DFT results

[B3LYP-D4/C-PCM with no outer waters] [Ru(CH4N2S)(H2O)5]3+ in water, octahedral, doublet, ligand bound by 1 S; ligand, in any protonation state: thiourea: d(Ru–S_ligand) = 2.271 angstrom, d_min(Ru–OH2) = 2.068 angstrom, longest Ru–OH2 bond length = 2.128 angstrom